According to LDA, neutral V_Ir (next to 10 Ir and 2 Ta) in TaIr7 (space group Fm-3m, #225) (32 atoms per supercell) has a density of states N(E) averaged over approximately E_F ± 0.4 eV of 0.813 states/eV per atom.
At the PBEsol level, Sc4SiTe3 (space group I4/mmm, #139) shows a density of states N(E) averaged over approximately E_F ± 0.4 eV of 0.455 states/eV per atom.
At the r2SCAN level, MgIrLi2 (space group Fmmm, #69) shows a density of states N(E) averaged over approximately E_F ± 0.4 eV of 0.417 states/eV per atom.
At the r2SCAN level, InGa3Al2Sb6 (space group P2, #3) shows a density of states N(E) averaged over approximately E_F ± 0.4 eV of 0.350 states/eV per atom.
At the HSE06 level, a neutral H interstitial in ScIrAu2 (space group P4/mmm) (32-atom cell) shows a density of states N(E) averaged over approximately E_F ± 0.4 eV of 0.145 states/eV per atom.
According to revTPSS, Zr2S3 (space group P-31c, #163) has a density of states N(E) averaged over approximately E_F ± 0.4 eV of 0.444 states/eV per atom.
According to r2SCAN, palladium monotelluride (space group R3m, #160) has a density of states N(E) averaged over approximately E_F ± 0.4 eV of 0.436 states/eV per atom.
At the HISS level, neutral Al_Fe (next to 1 Al, 9 Fe and 4 Ga) in Fe6Ga2Al (space group C2/m, #12) (27 atoms per supercell) (remark: doubtful: the cells may be in different spin or electronic states, so their differences needn't come from the stated change) shows a density of states N(E) averaged over approximately E_F ± 0.4 eV of 0.197 states/eV per atom, an electron spin polarization in an energy window around E_F of -0.12 %, a total spin moment m_s of the cell of 45.47 μB and a maximum atom-resolved spin moment of 2.946 μB.
At the HSE06 level, Fe12NiCo2Pt (space group Pmmm) shows a density of states N(E) averaged over approximately E_F ± 0.4 eV of 0.285 states/eV per atom, an electron spin polarization in an energy window around E_F of -17.59 % and a maximum atom-resolved spin moment of 3.181 μB.
According to PBEsol, Bi substituting for W (site 1 of 2) in W4MoN5 (space group P-6m2) (1 in 16) has a density of states N(E) averaged over approximately E_F ± 0.4 eV of 0.375 states/eV per atom.
According to PBEsol, Mo substituting for Cu in Cu (space group Fm-3m) (1 in 27) has a density of states N(E) averaged over approximately E_F ± 0.4 eV of 0.497 states/eV per atom, an electron spin polarization in an energy window around E_F of 0.02 % and a maximum atom-resolved spin moment of 0.470 μB.
According to MVS, Ba2MgBiO6 (space group Fm-3m, #225) has a density of states N(E) averaged over approximately E_F ± 0.4 eV of 0.697 states/eV per atom.